First-principles data

[PBEsol on HSE06 geometries] diamond cubic Si in Fd-3m, cubic, Cu–Ge complex (Cu_i–Ge_Si), charge 0, spin 1/2, about C2v symmetry, nucleus: Ge with 4 Si at 2.39 to 2.44 Å and 1 Cu at 2.79 Å, part of the defect, 2.79 Å from the atom with the most spin (remark: probably depends on the cell's size): Voronoi spin population of the atom = 0.009 electrons
[hybrid DFT (HSE06)] monoclinic HfO2 in P21/c, Ba on Hf's site next to Ta on Hf's site, charge 0, spin 1/2, about C1 symmetry, nucleus: O with 3 Hf at 2.05 to 2.12 Å, 2.67 Å from the atom with the most spin (remark: this charge is never the stable one): ¹⁷O isotropic hyperfine coupling constant = -5.95 MHz, ¹⁷O anisotropic HFCC A_aniso (A∥ = A_iso + 2A_aniso) = -3.95 MHz, e²qQ/h for ¹⁷O = -0.70 MHz, nuclear quadrupole coupling asymmetry η = 0.72, Voronoi spin population of the atom = 0.022 electrons, integrated s spin density inside the atomic PAW sphere = 0.001 electrons
[ωB97X-D3(BJ)] gaseous RhH(CH2CHCH2)(SiH3)(CO)2: dipole moment = 2.98 D
[PBEsol on HSE06 geometries] theta-Al2O3 in C2/m, vacancy of Al next to interstitial H, charge +1, spin 3/2, on the Al site with 4 O at a mean 1.77 Å, about Cs symmetry, nucleus: Al with 4 O at 1.75 to 1.80 Å, 3.38 Å from the atom with the most spin, mean of 2 alike: e²qQ/h of ²⁷Al = -8.08 MHz, Voronoi spin population of the atom = -0.001 electrons
[PBEsol ΔSCF on r²SCAN+rVV10 geometries] clean (111) surface of Cu2O, C atom (in CH3; bonded to 3 H, and to O of the surface; one of 2 alike) of reacted AlMe3 (split into CH3Al (on O), CH3 (on O) and CH3CuO (with CuO from the slab, with no bond to the surface)), coverage 0.81 per nm² (remark: not checked against measurements; another termination may be more stable; the surface is metastable, as it has a lower form; includes a rearrangement of the slab; other products may be lower; less sure, as electrons probably drifted into a level that the hole pulls down): C 1s core-level shift (CLS) referenced to C coordinated by 3 H and Al in the free AlMe3 molecule = 1.58 eV
[r²SCAN+rVV10] hydroxylated α-cristobalite SiO2(101) (single silanols, 4.9 OH/nm²), reaction O-TaCl3(OH)* + H2O → O-TaCl2(OH)2* + HCl (co-reactant's ligand exchange; following O-H* + TaCl5 → O-TaCl4* + HCl and then O-TaCl4* + H2O → O-TaCl3(OH)* + HCl; the grafted Ta is bonded to one O and one OH of the surface), 1.63 nm² cell: change in zero-point energy from isolated reactants to isolated products = -0.05 eV
[DD-r²SCAN] β-Ga2O3 in C2/m, S on O's site next to a vacancy of O, on the O site with 3 Ga neighbours at a mean 1.91 Å and the O site with 3 Ga neighbours at a mean 1.91 Å, net spin 0 μB at charge +2 and 1 μB at charge +1, in a metastable form at charge +2 (remark: one charge is never the lowest (negative U); one vibration describes it poorly; the host also self-traps holes; from an extrapolated curve; such barriers missed their lab check, and real ones can be far lower): activation barrier for capture of a hole at charge +1, Marcus model = 0.77 eV
[LAK on r²SCAN geometries] amorphous oxide of In and Zn in the atomic ratio 1:2, O atom (bonded to 2 In and 2 Zn; 2.77 Å from the defect) at an O vacancy (charge +2; the missing O was bonded to 2 In and 2 Zn; nearest metals Zn at 2.2 Å, In at 2.5 Å, Zn at 2.6 Å, In at 2.6 Å and Zn at 3.3 Å) (remark: such values missed their lab check; a learned potential made the glass): C_Q (e²qQ/h) of ¹⁷O = -1.97 MHz
[harmonic transition-state theory on rev-vdW-DF2] H2(ads) → 2 H(ads) on Si-terminated TaSi2(10-12), Cl precoverage 9.2 nm⁻², 1.53 nm² cell (remark: this method missed its lab check on clean surfaces' barriers; the layer has a lower arrangement that the search missed; the surface itself rearranges; counts from the reactant's rearranged layer; the top may be too high, as its layer is in a higher form than the reactant's; may include a further rebuilding of the surface; the layer is metastable; getting through the layer probably has a higher barrier): log10(sr) at 300 °C, with sr the reactive sticking coefficient without blocking by the layer = -6.0
[binary-encounter-Bethe (BEB) theory on G0W0 levels//ωB97X-D3(BJ)] gaseous SiMe3(dmae), name: (2-dimethylaminoethoxy)trimethylsilane (remark: not checked against measurements): total electron impact ionisation cross-section at 10 eV = 0.208 Å², total electron impact ionisation cross-section at 12 eV = 1.02 Å², total electron impact ionisation cross-section at 15 eV = 3.60 Å², total electron impact ionisation cross-section at 20 eV = 10.1 Å², total electron impact ionisation cross-section at 30 eV = 19.6 Å², total electron impact ionisation cross-section at 50 eV = 27.3 Å²
[LDA on r²SCAN+rVV10 geometries] tetragonal P4mm BaTiO3(001) ferroelectric capacitor with Pt(001) electrodes under short-circuit boundary conditions, 17 cation planes thick, ending in BaO, fcc Pt strained to fit the film, abrupt single-domain model, with Sr in place of all the outermost cations at its top interface (remark: not checked against measurements; such voltages were far off in lab checks, mostly with the wrong sign): built-in bias from the top-minus-bottom electron barrier difference at zero electric displacement = -0.17 V
[DFT (r2SCAN)] H diffusion along the Σ13 (320)[001] symmetric tilt grain boundary in fcc Cu (remark: this method missed its lab check): interstitial H Em ∥ [001] = 0.22 eV, interstitial H Em ∥ [2-30] = 0.62 eV
[G0W0@ωB97X-D3(BJ)//ωB97X-D3(BJ)] gaseous (SiF3)2O, name: hexafluorodisiloxane: binding energy of the occupied level numbered 1 from the HOMO, degenerate sets counted once = 15.0 eV, binding energy of the occupied level numbered 2 from the HOMO, degenerate sets counted once = 16.3 eV, binding energy of the occupied level numbered 3 from the HOMO, degenerate sets counted once = 16.9 eV, binding energy of the occupied level numbered 4 from the HOMO, degenerate sets counted once = 17.1 eV, binding energy of the occupied level numbered 5 from the HOMO, degenerate sets counted once = 17.6 eV, binding energy of the occupied level numbered 6 from the HOMO, degenerate sets counted once = 17.9 eV
[ωB97X-D3(BJ)] transition state of the gas-phase protolysis Si(CH3)3(N(CH3)2) + PH3 → CH3Si(CH3)2PH2 + HN(CH3)2, singlet path: breaking Si–N bond length = 1.91 Å, Mayer bond order of the breaking Si–N bond = 0.69, breaking H–P bond length = 2.22 Å, Mayer bond order of the breaking H–P bond = 0.27, r(Si–P) for the bond being formed = 2.94 Å, Mayer bond order of the incipient Si···P bond = 0.43
[DFT (PBEsol)] Hf adatom on Rh(110): closest Rh separation at the diffusion saddle point (lowest-barrier hop) = 2.38 Å, vertical distance above the clean surface's outermost atom at the saddle of the minimum-barrier hop = 1.14 Å, Bader charge in the transition state (TS) of the easiest hop = 1.29 e, magnitude of the Hirshfeld atomic spin population N↑ − N↓ of the adatom at the easiest hop's saddle point = 0.00 μB
[DFT (r2SCAN)] V_Si near the interface of a pseudomorphic Si0.75Ge0.25 epilayer on Si(001), 3.4 Å into the Si from interface 1 (remark: one site in one model; the same calculation in HSE06 missed its lab check): (-1/-2) charge transition level above the VBM of Si0.75Ge0.25 = 0.40 eV